Crystal	Space group	System	Theory	Remark	Calculated minimum direct energy gap [eV]	experiment
trigonal Fr2ThI6(10-10) surface	#164	21.8-Å-thick slab	rev-vdW-DF2	-	3.175	-
hexagonal SrHgPb(11-20) surface	#186	10.0-Å-thick slab	DFT-HSE06	-	0.199	-
K6O2Se	P-31m	(11-20) surface, 13.8 Å film	DFT-HSE06	-	1.769	-
monoclinic InSe2	#12	-	SCAN	-	0.884	-
In2S3	P21/m	-	HISS	-	2.716	In2S3 (β, I41/amd): smallest direct gap 2.03 eV (300 K, optical)
monoclinic BiIn2GaS6(010) surface	#11	3.8-Å-thick slab	HISS+SOC	-	3.364	-
orthorhombic Sn3O4 (tritin tetraoxide)	#55	(100) facet, 10.9-Å-thick slab	DFT-PBEsol	-	1.027	-
monoclinic MgTl2Cl4(110) surface	#12	10.8-Å-thick slab	vdW-DF-C09	-	3.655	-
Ca3SnSe4	-	(110) film, about 12 Å thick ({100} on the underlying cubic axes), with Mg for the outermost Ca	DFT-HSE06	-	1.853	-
SnGeSe2	P21/c	-	DFT-HSE06	-	1.634	-
monoclinic In2HfSe3	#11	free-standing 2D crystal, number of layers: 2	N12	-	0.404	-
trigonal Sr2TeBr2(11-20) surface	#164	9.5-Å-thick slab	DFT-HSE06	-	3.610	-
BaO	P63/mmc	(10-10) surface, 15.6 Å film	r2SCAN+D3(BJ)-ATM	-	2.186	bulk BaO (NaCl type, Fm-3m): smallest direct gap 3.98 eV (single crystal, 2 K, direct gap at X point)
SrO	P63/mmc	-	DFT-r2SCAN	-	3.032	SrO (NaCl type, Fm-3m): smallest direct gap 5.79 eV (single crystal, 2 K, direct gap at X point)
hexagonal ordered Sn0.5Ge0.5(0001) surface	#194	H-terminated 7.1 Å slab	DFT-r2SCAN	-	0.365	-
tetragonal ordered Cd0.8Hg0.2O(001) surface	#87	9.4-Å-thick slab	DFT-HSE06	doubtful	0.761	-